r²SCAN run on 4H-SiC (space group P6_3mc, no. 186), pair made of a Si monovacancy and Ge substituting for Si (V_{Si}–Ge_{Si}) (remark: Ge_Si–v_Si can rearrange into a lower defect; v_Si can rearrange into a lower defect) finished: E_bind (Ge_{Si} (q = 0) + V_{Si} (q = -1) → (Ge_{Si}–V_{Si}) (q = -1), positive if bound) = -0.05 eV, E_bind (Ge_{Si} (q = 0) + V_{Si} (q = -2) → (Ge_{Si}–V_{Si}) (q = -2), positive if bound) = -0.04 eV, E_bind (Ge_{Si} (q = 0) + V_{Si} (q = -3) → (Ge_{Si}–V_{Si}) (q = -3), positive if bound) = -0.07 eV
HSE run on diamond cubic Si (space group Fd-3m), C on Si's site next to Zn on Si's site finished: E_bind (C_{Si} (q = 0) + Zn_{Si} (q = 0) → (C_{Si}–Zn_{Si}) (q = 0), positive if bound) = 0.71 eV, E_bind (C_{Si} (q = 0) + Zn_{Si} (q = -1) → (C_{Si}–Zn_{Si}) (q = -1), positive if bound) = 0.67 eV, E_bind (C_{Si} (q = 0) + Zn_{Si} (q = -2) → (C_{Si}–Zn_{Si}) (q = -2), positive if bound) = 0.64 eV